Calculated properties

[PBEsol+DMFT at 600 K with no U on the anions] SrCoGe2O6 (space group C2/c): photon energy at α = 5 × 10⁴ cm⁻¹ for an insulator in DMFT = 3.6 eV, absorption coefficient at a wavelength of 633 nm from dynamical mean-field theory = 0.1 per μm, DMFT reflectance at 633 nm = 11 %, paramagnetic-phase gap from DMFT optics = 1.5 eV, solar-weighted absorptance of the 200-nm-thick insulator film from dynamical mean-field theory = 5 %
[r2SCAN+U] V2Au2O7 (space group C2/c, monoclinic): largest atomic magnetic moment = 0.28 Bohr magnetons, magnetization = 0.00 T, magnetic energy difference ΔE = E_other − E_FM (lowest-energy other order) = -12 meV per magnetic atom
[HSE] calcite-type AlBO3 (space group R-3c): computed band gap = 7.95 eV
[HSE06 with spin-orbit coupling where it matters, over all directions] Sn7Ti3O20 (space group Cmmm, orthorhombic), carriers: electrons: conduction-band effective mass = 1.70 m0
[r2SCAN+U] V2In2O7 (space group C2/m, monoclinic) (remark: the magnetic order is undecided): largest atomic magnetic moment = 1.07 Bohr magnetons, magnetization = 0.16 T, magnetic energy difference ΔE = E_other − E_FM (lowest-energy other order) = 0.0 meV per magnetic atom
[r²SCAN] Nd3ZnO (space group Cmcm): ρ(300 K) = 91.3 μΩ-cm
[r²SCAN] MoYN2 (space group P-1, triclinic), temperature: 300: largest principal value of the r2SCAN BTE lattice thermal conductivity tensor at 300 K = 19.27 W m-1 K-1, r2SCAN-BTE orientationally averaged lattice thermal conductivity at 300 K in the isotopically pure limit = 17.13 W m-1 K-1, 4-phonon to total scattering rate ratio for heat-carrying modes (phonon BTE, r2SCAN, 300 K) = 2.5 %, κ-weighted median phonon MFP (r2SCAN, BTE, 300 K) = 71.7 nm, lattice thermal conductivity along the a axis at 300 K from the Boltzmann transport equation with r2SCAN = 19.26 W m-1 K-1, κ_lat,b (300 K, BTE, r2SCAN) = 14.19 W m-1 K-1
[GGA-PBEsol] InPd2La2 (space group P4/mbm, tetragonal): phonon-limited resistivity along the most conductive direction at 300 K = 47.73 μΩ-cm, maximum-to-minimum directional resistivity ratio = 1.18, Ziman resistivity ρ_e-ph at T = 77 K = 11.36 μΩ-cm, temperature coefficient of resistivity (TCR) due to electron-phonon scattering at 300 K = 0.343 % per K, electron momentum relaxation time at 300 K (Drude model) = 8.3 fs, plasma frequency (PBEsol) = 3.33 eV
[r2SCAN+rVV10] Cu2Te3 (space group C2/m, monoclinic), (2 0 -1)-oriented surface: WF = 4.79 eV
[r2SCAN+DMFT at 600 K with a fixed double counting] CoSmGe (space group Pnma, orthorhombic) (remark: with mostly assumed scattering): paramagnetic DMFT electronic thermal conductivity at 600 K = 10.9 W m-1 K-1
[a thermal average over PBEsol's bands (fitted to HSE06's, with spin-orbit coupling)] TaCu3Te4 (space group P-43m, cubic): m*_cond (electrons, HSE06 bands) = 1.492 m0
[r²SCAN] AlYCaSiO6 (space group Pc, monoclinic), (1 1 1)-oriented surface: E_surf = 1.36 J/m2
[HSE] AgMgInTe3 (space group Cm): computed direct band gap = 1.20 eV
[r²SCAN] Ta5Pb11O26 (space group C2/m, monoclinic): G = 69 GPa, elastic modulus (E) = 176 GPa
[rev-vdW-DF2] CuHfSiAs (space group P4/nmm, tetragonal): formation energy = -0.55 eV atom⁻¹
[r²SCAN] Lu2IrGe2 (space group C2/m): volume = 19.5 Å^3/atom